{"formula": "Si(111), with one H on each top Si atom, after adsorbing 1.7 HCl per nm²", "case": "1.15 nm² cell", "xc": "r2SCAN+rVV10", "remark": "a rebuilt layer, which a real surface needn't reach; from a provisional projection", "average ICOHP of the H-Si bonds for added H coordinated to 1 Si [eV]": -6.11, "mean H-Si bond order (ICOBI) for added H bonded to 1 Si": 0.93}